| formula | symmetry | method | result |
|---|---|---|---|
| Pb5Ti4O13 | Pmmn, no. 59 | r²SCAN+rVV10 | share of the equilibrium shape on its main form of face 49 %; sphericity of the equilibrium shape 0.82 |
| Al2C (10-10) | P63/mmc, no. 194 | r2SCAN | surface energy 1.27 J/m2 |
| RbLiO | I41/acd, no. 142 | HSE06 | theoretical band gap 3.74 eV |
| KZr2CO2 | P-3m1, no. 164 | r2SCAN | formation energy -2.21 eV/atom |
| Ag2AuGe | Pmmn, no. 59 | r2SCAN | magnetic moment 0.00 μB/atom |
| Gd4HfN5 | R-3m, no. 166 | r2SCAN | bulk modulus 180 GPa |
| Cs3Li2CuTe3 | P-1 | r²SCAN+rVV10 | shear modulus 10 GPa; Young's modulus 26 GPa |
| Y2RuIr (111) | Pmma, no. 51 | r2SCAN | work function 3.64 eV |